H/Si(100)-(2×1) with one H at each end of every dimer, reaction Si-H* + Ti(C5Me5)(OMe)3 → Si-Ti(C5Me5)(OMe)2* + MeOH (ligand exchange on a hydrogen-ended surface), slab area 1.18 nm² per cell / r2SCAN+rVV10 / d(Ti–Si) of the new bond in the product 2.73 Å